grain-boundary diffusion of Ag along the (10$\bar{1}$2)[1$\bar{2}$10] symmetric tilt boundary of hcp Ru | r²SCAN (remark: this method missed its lab check) | energy of substitutional Ag above the most favourable Ag configuration there: 0.00 eV | energy of the Ag–vacancy pair on the Ru lattice sites above the Ag ground-state configuration there: 1.02 eV